Simulation summary

PBE+D3(BJ) run on Hf2Te3S3 (Pm), sheet, 2 layers finished: density of states N(E) averaged over approximately EF ± 0.2 eV = 0.188 states/eV per atom
GGA-PBE run on MoTaW (110) surface (Fmm2), 3.9-Å-thick slab finished: average nearest-neighbor distance = 2.519 Å, z_max − z_min of the slab's atomic positions = 2.448 Å, minimum distance between any two atoms = 2.307 Å
DFT-LDA run on Co₃Pd (100) surface (Imm2), 6.4-Å-thick slab finished: density of states N(E) averaged over approximately EF ± 0.2 eV = 1.388 states/eV per atom, near-EF spin polarization = -74.87 %, maximum local spin moment = 1.978 Bohr magnetons
PET-MAD-S 1.6 (machine-learned potential) run on In3N2As (P63mc), neutral As-on-In antisite (next to 4 N), 36-atom cell, from the pure elements finished: formation enthalpy = 2.49 eV
GGA-PBE run on Co₂NiSi₆ (101) surface (I4/mmm), 11.1-Å-thick slab finished: density of states N(E) averaged over approximately EF ± 0.2 eV = 0.382 states/eV per atom
GGA-PBE run on MoS₄Ta (Pm), ultrathin sheet, layer number N = 1 finished: density of states N(E) averaged over approximately EF ± 0.2 eV = 0.434 states/eV per atom
optB88-vdW run on C₅Hf₃NbTi (Cm), neutral C vacancy (V_C) (site 4 of 5), 30-atom simulation cell, with respect to the elemental phases (remark: doubtful: it includes the strain energy of another functional's geometry) finished: formation enthalpy = 1.58 eV
PBE0@PBE run on beta-N₄Si₃ (0001) surface (P6₃/m), 7.3-Å-thick slab finished: CBM depth below vacuum = 2.98 eV [expt.: N4Si3 (amorphous): electron affinity 2.1 eV]
GGA-PBE run on SnSi4C5 (P3m1), N substituting for C (site 4 of 5), 1 in 15 finished: a = 3.190 Å, unit cell dimension c = 13.09 Å, mean distance between the dopant and its 4 nearest neighbours = 1.952 Å, volume change per atom = -0.611 %
vdW-DF-cx run on BeOs₂Si, film with its surfaces parallel to the (110) planes, thickness: approx. 8 Å, indexing: ordered cell, substitution: Cd for outermost Be finished: E_vac − EF = 4.54 eV
revPBE+D3 run on h-MgO (P63/mmc), (0001) surface, 12.7 Å film finished: ionisation energy = 5.29 eV [expt.: MgO (Fm-3m): ionisation energy 6.7 eV (MIES)]
PBE+D3(BJ) run on SSeSn (Cm), ultrathin sheet, thickness of 2 layers finished: average nearest-neighbor distance = 2.637 Å, thickness d from the bottommost to the topmost atom = 9.198 Å, average interlayer spacing = 5.948 Å
GGA-PBEsol run on Zr4AgCu (C2/m) finished: atomic volume = 19.7 Å³ per atom
SevenNet-0 (machine-learned potential) run on ordered GaAs₀.₂₅Sb₀.₇₅ (010) surface (Cm), 4.3-Å-thick slab finished: E_surf = 0.30 J m-2
GGA-PBE run on antifluorite Li₂Te finished: a = 6.522 Å, crystallographic density Dx = 3.388 g/cc, average nearest-neighbor distance = 2.824 Å, minimum distance between any two atoms = 2.824 Å [expt.: a = 6.51 Å (cF12), density 3.39 g/cm³ (fluorite, X-ray)]
r²SCAN run on BiS₃Sb (P2₁/m), ultrathin sheet, thickness of 2 layers finished: electron effective mass m* = 0.18 m0